We ran BEEF-vdW on Se4 Ti3 in P63/m (remark: doubtful: the average over energy may be far from the value at the Fermi level itself, and can even change the other way) and found that its D(E) averaged from about 0.4 eV below to about 0.4 eV above EF is 0.647 states/eV per atom.
We ran r2SCAN on boron incorporated on the aluminum sublattice (B_Al) in Al2 In1 N6 Sc3 in Pmmm (sublattice concentration 1/8) and found that its theoretical widest DOS gap near the Fermi level EF is 1.274 eV and its theoretical highest occupied to lowest unoccupied eigenvalue gap is 1.274 eV.
We ran MACE-MPA-0 (machine-learned potential) on Ca1 Pb2 S3 Sn1 Te1 in Pm and found that its maximum zone-centre vibrational frequency of the computational cell is 214.5 cm^-1 and its mixing enthalpy with respect to P2/m CaPb2SnTe4 and P2/m CaPb2SnS4 is 20.25 meV atom⁻¹.
When Fe3 In1 Pb1 Sn1 in Amm2 is calculated with r2SCAN, the bulk modulus B0 is 74 GPa.
When Hf4 S5 Se3 in P3m1 is calculated with HISS, the theoretical widest DOS gap near the Fermi level EF is 1.741 eV and the theoretical highest occupied to lowest unoccupied eigenvalue gap is 1.741 eV.
When the (110) surface of TiVFeCo in F-43m (4.1 Å film) is calculated with BEEF-vdW, the D(E) averaged from about 0.2 eV below to about 0.2 eV above EF is 1.215 states/eV per atom and the largest local magnetic moment (spin contribution) is 0.000 μ_B.
When N5 Ta1 Y4 (110) in I4 (slab thickness = 21.1 Å) is calculated with PBEsol, the surface energy per unit area is 1.90 J/m^2.
When sulfur incorporated on the selenium sublattice (S_Se) (site 4 of 4) in Ba1 Hg1 Se2 in Pmc21 (sublattice concentration 1/16) is calculated with r2SCAN, the cell parameter a is 4.398 Å, the unit-cell edge length b is 15.01 Å, the c-axis length is 7.655 Å, the d_avg (doped site to nearest atom) is 2.372 Å and the lattice volume change on a per-atom basis is -0.700 %.
We ran HISS on an atomically thin sheet of Hf1 S2 Se2 Zr1 in P21/m (2 monolayers) (remark: doubtful: the k-points may have missed a band edge, or a crossing of bands) and found that its theoretical energy gap is 1.78 eV.
When zirconium incorporated on the scandium sublattice (Zr_Sc) (site 2 of 4) in In1 N6 Sc4 Y1 in Pm (sublattice concentration 1/16) is calculated with HSE06, the theoretical widest DOS gap near the Fermi level EF is 1.510 eV and the theoretical highest occupied to lowest unoccupied eigenvalue gap is 0.000 eV.
We ran r2SCAN on Ir1 La1 Sn1 in P31m and found that its D(E) averaged from about 0.4 eV below to about 0.4 eV above EF is 0.548 states/eV per atom.
We ran r2SCAN+D3(BJ) on the (11-20) surface of Mg2Pd3Sb in P-3m1 (9.1 Å film) and found that its surface energy per unit area is 1.23 J/m^2.
When strontium incorporated on the potassium sublattice (Sr_K) in Ag1 Cl3 K1 in C2/c (sublattice concentration 1/6) is calculated with r2SCAN (remark: doubtful), the net spin magnetic moment per cell is 0.100 μ_B and the largest local magnetic moment (spin contribution) is 0.134 μ_B.
We ran PBEsol on a neutral oxygen interstitial (O_i) in Rh7 Ru1 in Fm-3m (32-atom simulation cell) and found that its D(E) averaged from about 0.4 eV below to about 0.4 eV above EF is 1.238 states/eV per atom.
When F6 Ga1 In1 (11-20) in R-3 (slab thickness = 5.2 Å) is calculated with r2SCAN, the ionization potential (IP) is 10.23 eV.
We ran PBEsol on a neutral strontium vacancy (V_Sr) in Cr1 Cu1 S3 Sr1 in P21/m (24-atom simulation cell) (remark: doubtful: the moment doesn't fit the electron count, so bands are partly filled on this k-mesh) and found that its net spin magnetic moment per cell is 10.22 μ_B and its largest local magnetic moment (spin contribution) is 2.635 μ_B.
When Ge2 Ru1 V5 in P-4m2 is calculated with OFR2, the D(E) averaged from about 0.4 eV below to about 0.4 eV above EF is 0.606 states/eV per atom.
We ran optB88-vdW on S6 Se1 Te1 Zn8 in Pm (remark: doubtful: it includes the strain energy of another functional's geometry) and found that its mixing enthalpy with respect to R3m Zn4S3Te and R3m Zn4S3Se is 1.184 meV atom⁻¹.
We ran PET-OMAD-S (machine-learned potential) on Cd2 Hg1 Se1 Te2 in Cm and found that its arithmetic mean of the Voigt and Reuss shear moduli is 12.95 GPa, its Young's modulus E in the Hill approximation is 35.31 GPa, its Voigt-Reuss-Hill Poisson ratio ν_VRH is 0.364, its polycrystalline longitudinal elastic wave velocity vl is 3.045 km/s, its isotropic aggregate VS is 1.409 km/s and its elastic Debye temperature θD is 148.5 K.
We ran r2SCAN on the (100) surface of YZn2Ga2 in P4/nmm (8.1 Å film) and found that its surface energy per unit area is 1.25 J/m^2.
We ran r2SCAN on oxygen incorporated on the sulfur sublattice (O_S) in a sheet of Mo2 S1 Se2 Te1 (sublattice concentration 1/6) and found that its cell parameter a is 3.325 Å, its unit-cell edge length b is 5.721 Å, its thickness t measured between outermost atomic centres is 3.768 Å, its mean distance between the dopant and its 3 nearest neighbours is 2.058 Å and its areal strain based on area per atom is -1.248 %.
When the (100) surface of FeCo8 in I4/mmm (7.4 Å film) is calculated with PBEsol, the D(E) averaged from about 0.2 eV below to about 0.2 eV above EF is 1.153 states/eV per atom, the degree of spin polarisation around EF is -69.48 % and the largest local magnetic moment (spin contribution) is 2.473 μ_B.
We ran rVV10 on C1 Ge3 Pb5 Sn1 in R3m and found that its average volume per atom is 28.7 Å³ per atom.
When sodium incorporated on the calcium sublattice (Na_Ca) in As1 Ca2 Cs2 P1 in P4mm (sublattice concentration 1/8) is calculated with PET-OMat-S+D3(BJ) (machine-learned potential), the substitution energy is 1.61 eV.